Calculated properties

FeLaF<sub>6</sub> (space group Fm-3m), (110) plane strained biaxially by -1.6% / DFT (PBEsol) / largest single-site spin moment (m<sub>max</sub>): 4.043 μ_B / strain energy per atom: 3.814 meV atom⁻¹ / mean in-plane stress σ<sub>∥</sub> (positive = tensile): -2.034 GPa
W<sub>2</sub>GeSi<sub>3</sub> (space group Amm2) / HISS / calculated bandgap energy: 0.00 eV